α-Al₂O₃, Mo interstitial, charge +1, spin 1/2, about Ci symmetry, nucleus: Al with 6 O at 1.84 to 1.98 Å, 3.69 Å from the atom with the most spin, mean of 2 alike by PBEsol on HSE06 geometries (remark: the isotropic part lacks core polarization) -> ²⁷Al isotropic hyperfine coupling constant 4.45 MHz, axial part b of the aluminum-27 hyperfine interaction (A∥ = A_iso + 2b) 0.58 MHz
amorphous In-Zn-O with In:Zn = 1:3, O atom (bonded to 2 In and 2 Zn at 1.95 to 2.21 Å), pristine, quenched model 5 by r2SCAN (remark: such values missed their lab check; a learned potential made the glass) -> C_Q(¹⁷O) 2.32 MHz, ηQ 0.47
acid hydrolysis of the Si–O bond in the low-k organosilicate cluster model Si(CH₃)(OH)₂-OSiH₃ by aqueous H₃O⁺, no further explicit solvent waters, etchant at 1 M, associative pathway by ωB97M-V/SMD//B3LYP-D4 (remark: this method missed its lab check; with so few waters the separated reactants lie too high, so the etchant seems too reactive) -> ΔEel(separated reactants → reactant complex) -41.0 kJ/mol, ΔE_elec of TS1 (Si-O formation) vs. separated reactants 28.8 kJ/mol, electronic energy of the intermediate (IM, adduct) relative to the separated-reactant asymptote 4.1 kJ/mol, electronic energy of the second transition state (Si–O bond breaking) with respect to the isolated reactants 14.5 kJ/mol, Eel(product complex) − Eel(separated reactants) -3.8 kJ/mol
tetragonal (P42/nmc) ZrO₂:Nd with Nd at a cation-site fraction of 6.25% and compensating V_O at an O-site fraction of 1.56%, film constrained in plane to the (111) net of the polar phase, biaxially strained by -2%, own lowest-energy orientation, alloy modeled by one Zr₃₀Nd₂O₆₃ SQS by LDA (remark: not checked against measurements; 4f levels left out) -> calculated band gap (counting any defect levels) 3.95 eV
TiO₂(001) (anatase, hydroxylated, terminal OH at 4.7 nm⁻²), C atom (in C4H13N2Si; bonded to 3 H and N; 4.1 Å above the adsorbate-free surface's top heavy atom; one of 3 alike) of the adsorbed product of the step O-H* + SiH(NMe2)3 → O-SiH(NMe2)2* + HNMe2, 0.78 nm⁻² coverage by PBEsol ΔSCF on r2SCAN+rVV10 geometries (remark: not checked against measurements; the real surface's full reconstruction is left out; the product may have lower forms) -> C 1s core-level shift (CLS) referenced to C with 3 H and one N as bonded neighbors in the free tris(dimethylamino)silane (3DMAS) molecule 0.28 eV
zinc-blende BP (F-43m), Ba on B's site by DD-RSH-CAM (remark: this charge state isn't settled) -> nearest-neighbor Ba-P distance (charge state +2) 2.54 Å, Δr(Ba) from the lattice site, q = +2 0.57 Å
amorphous In₃GaZn₂O₈ with an amorphous HfO₂ overlayer, O atom (bonded to 1 Ga at 1.87 Å and 2 In at 2.07 to 2.22 Å; 3.4 Å from the defect's centre; 3.1 Å into the amorphous In3GaZn2O8 from the interface) at an O vacancy with added 2 H (charge +2; 1.3 Å into the amorphous In3GaZn2O8 from the interface) in a stack by PBEsol ΔSCF on HSE06 geometries (remark: atoms' shifts narrowly missed their lab check; one small model of the interface) -> core-level shift (CLS) of O 1s from its mean binding energy inside the pristine (defect-free) amorphous In₃GaZn₂O₈ 0.16 eV, initial-state part of ΔEB(O 1s) w.r.t. the mean EB of interior sites in amorphous In₃GaZn₂O₈ with the defect absent 0.31 eV, final-state relaxation component of the oxygen 1s photoemission shift from the average line inside the amorphous In₃GaZn₂O₈ before the defect is introduced -0.15 eV
SiO₂ (amorphous, 1.4 free OH/nm²), recoil ejection of Si from the surface, T = 0 K, cell area A = 1.45 nm², E_recoil = 23.43 eV, outward and ⊥ surface, Si bound to 4 substrate O atoms, height −1.27 Å relative to the topmost atom, single trajectory by r2SCAN molecular dynamics (remark: a learned potential made the glass) -> local moment μ_Si (within atomic spheres, t = 43.38 fs) 0.32 μB, local moment μ_Si (within atomic spheres, t = 55.38 fs) 0.39 μB, local moment μ_Si (within atomic spheres, t = 71.88 fs) 0.47 μB, local moment μ_Si (within atomic spheres, t = 88.38 fs) 0.50 μB